DFT results

ωB97M-V/SMD//B3LYP-D4 gives the SiH2(GeH3)-GeH3 + HO2⁻ reaction in aqueous solution (Si–Ge bond oxidation, SiGe cluster model) (1 further explicit water, etchant at 1 mol/L, multistep oxidation) (remark: this method missed its lab check; with so few waters the separated reactants lie too high, so the etchant seems too reactive) a Gibbs free energy of the reactant complex relative to the separated reactants at 25 °C of 29.4 kJ/mol, a ΔG_TS1 relative to the sum of the isolated reactants (Si–O bond making, T = 25 °C) of 31.7 kJ/mol, a free energy ΔG of the reaction intermediate referenced to infinitely separated reactants (adduct, 25 °C) of 2.6 kJ/mol, a Gibbs energy at 25 °C of the 2nd TS (forming bond Ge–O, breaking bonds Si–Ge and O–O) minus that of the separated reactants of 38.6 kJ/mol and a Gibbs free energy change from the separated reactants to the product complex at 25 °C of -418.6 kJ/mol.
r2SCAN on r2SCAN+rVV10 geometries gives a C atom (bonded to H, N and 2 C; one of 2 alike) of intact adsorbed SiH3(NiPr2) on clean m-ZrO2(-111) (coverage 0.75 per nm²) a Q_Bader of C (ground state) of 0.40 e, a q_Bader(C) with the core hole (hole charge included) of -0.75 e and a screening electrons gained by the adsorbate with the core hole (Bader count, which overstates charge transfer) of 0.15.